crystal & system & method & remark & optical m* for n-type carriers [m_e] & unscreened free-carrier plasma energy [eV] \\
\hline
cubic BN (F-43m) with O at 3.12% of the N positions and a dopant density of 2.7 × 10²¹ /cm³ & regularly spaced neutral dopants, constrained to the pristine r2SCAN cell, no SO coupling & TASK on r2SCAN geometries & the same calculation in HSE06 missed its lab check; the mass is rough, as the band is strongly mixed & 0.432 & 2.91 \\
cubic BN (F-43m) with Se on 6.25% of the N sites (5.3×10²¹ cm⁻³) & periodic array of neutral dopants, at the undoped r2SCAN lattice, no spin-orbit coupling & HSE06 on r2SCAN geometries & this method missed its lab check & 0.449 & 4.04 \\
Zn$_{2}$SnO$_{4}$ (P$_{4122}$):F_O 6.25%, 3.1×10²¹ cm⁻³ & periodic array of neutral dopants, site beside 3 Zn and 1 Sn, at the undoped r2SCAN lattice, site symmetry 1, no SOC & HSE06 on r2SCAN geometries & this method missed its lab check; another form is close in energy, and other methods may prefer it & 0.566 & 2.74 \\
γ-InSe (R3m) doped with Cl on 2% of the Se sites (3.4×10²⁰ cm⁻³) & bulk layered crystal, charge-neutral dopants in a periodic supercell, site adjacent to 3 In (upper half of its layer in z), lattice of the undoped host from r2SCAN+rVV10, spin-orbit omitted & LAK on r2SCAN+rVV10 geometries & the same calculation in HSE06 missed its lab check; the sampled k-points may miss some valleys & 0.344 & 1.17 \\
Si-substituted InSb (F-43m, 3.12% Si occupancy on the In site, 4.5×10²⁰ cm⁻³) & periodic impurity array (q = 0), undoped r2SCAN+rVV10 latt. params., w/o SOC & LAK on r2SCAN geometries & the same calculation in HSE06 missed its lab check; the sampled k-points may miss some valleys & 0.186 & 1.83 \\